{"formula": "Ca3EuBi2Sb4", "sg": "Cm", "xc": "r2SCAN", "mean density of states in a window of roughly ±0.4 eV centred on E_F [states/eV per atom]": 0.828, "spin polarization near the Fermi level [%]": 54.93, "largest local magnetic moment (spin contribution) [μ_B]": 6.470}
{"formula": "PdAg2GaF6", "sg": "No. 2", "xc": "HSE06", "remark": "doubtful: it includes the strain energy of another functional's geometry", "ΔH_f [eV atom⁻¹]": -1.65}
{"formula": "Pb4Se3Te", "sg": "P4/mmm", "case": "(110) surface, 9.3 Å film", "xc": "PET-MAD-S 1.6 (machine-learned potential)", "surface energy per unit area [J/m2]": 0.28}
{"formula": "NaAcPb2S4", "sg": "I-4m2", "xc": "r2SCAN", "ΔH_f [eV atom⁻¹]": -1.39}